Computed values

Sn2GeSi in R3m, No. 160, Ge_Sn^{0} (next to 1 Ge and 3 Sn), 28-atom cell | PBE (remark: doubtful) | density of states within about 0.4 eV of the Fermi energy: 0.183 states/eV per atom
Cu3Co4 in P3m1, No. 156 | r2SCAN | density of states within about 0.4 eV of the Fermi energy: 0.592 states/eV per atom | degree of spin polarisation around EF: -52.78 % | highest spin magnetic moment among all atomic sites: 1.892 μB
NiVSi in F-43m, No. 216, Ni_i^{0}, 24-atom cell | PBE (remark: doubtful) | density of states within about 0.4 eV of the Fermi energy: 0.957 states/eV per atom | degree of spin polarisation around EF: 59.75 %
fcc In | PBEsol | density of states within about 0.4 eV of the Fermi energy: 0.510 states/eV per atom
Au2InSn2Sb in P-4m2, neutral Sn-on-Sb antisite, 24-atom cell | PBE | density of states within about 0.4 eV of the Fermi energy: 0.407 states/eV per atom
Si5C3Ge2 in P3m1, No. 156, Si_C^{0} (site 2 of 3), 30-atom cell | PBE | density of states within about 0.4 eV of the Fermi energy: 0.231 states/eV per atom
TiNb2C3 in P-3m1, No. 164, N_C (next to 6 Nb), 16.7% N | PBE | density of states within about 0.4 eV of the Fermi energy: 0.374 states/eV per atom
NaAlSi in Cmme, As substituting for Si, under -1% of biaxial strain in the (110) plane, 1 in 8 | PBE | density of states within about 0.4 eV of the Fermi energy: 0.152 states/eV per atom
Pd in Fm-3m, No. 225 | RPBE (remark: doubtful) | density of states within about 0.4 eV of the Fermi energy: 1.637 states/eV per atom
ZnAu2SiO4 in P-3m1, No. 164, P_O (3-fold site), 1 in 16 | PBE (remark: doubtful) | density of states within about 0.4 eV of the Fermi energy: 0.405 states/eV per atom
YAl2 in Fd-3m | MS2 (remark: doubtful) | density of states within about 0.4 eV of the Fermi energy: 0.459 states/eV per atom
TaWTe4 in P-6m2, neutral W vacancy, 24-atom cell | rev-vdW-DF2 | density of states within about 0.4 eV of the Fermi energy: 0.691 states/eV per atom
VWS4 in P-6m2, No. 187 | LDA | density of states within about 0.4 eV of the Fermi energy: 0.406 states/eV per atom | highest spin magnetic moment among all atomic sites: 0.000 μB
PbSi3C3Sn, 2D sheet | r2SCAN (remark: doubtful) | density of states within about 0.4 eV of the Fermi energy: 0.200 states/eV per atom
In2SbBi, Si_Bi (site 2 of 3) in a sheet, 1 in 6 | PBEsol (remark: doubtful) | density of states within about 0.4 eV of the Fermi energy: 0.342 states/eV per atom
MoW4N5 in P-6m2, No. 187 | PBEsol | density of states within about 0.4 eV of the Fermi energy: 0.531 states/eV per atom